Calculated properties

Q: What does LAK ΔSCF on r²SCAN geometries give for an O atom (neighbours Ga at 1.91 Å (which has 4 O), Zn at 2.03 Å (4 O), Ga at 2.13 Å (5 O), Ga at 2.21 Å (5 O); 3.1 Å from the defect) at an O vacancy (charge +2; the missing O was bonded to 2 Ga and 1 Zn; nearest metals Zn at 2.2 Å, Ga at 2.4 Å, Ga at 2.9 Å, Zn at 3.3 Å and Ga at 3.3 Å) in amorphous Ga-Zn oxide (Ga:Zn = 5:1) (remark: not checked against measurements; a learned potential made the glass; includes a lasting rearrangement of the glass; without the cell's charged background, about 0.2 eV higher per unit of positive charge)?
A: The O 1s core-level binding energy shift relative to the O average in the defect-free film is -0.10 eV.

Task: estimate the rev-vdW-DF2 result for Mo(111) with one Mo atom 0.7 Å below the surface replaced by Ni (remark: this method missed its lab check on pure metals).
Answer: substitutional defect formation energy E$_{f}$ (μ_Ni from ferromagnetic bulk Ni, μ_Mo from bulk Mo) -0.05 eV and energy of the impurity at this site relative to the same kind of site 5.2 Å deep (negative means more stable here) -1.05 eV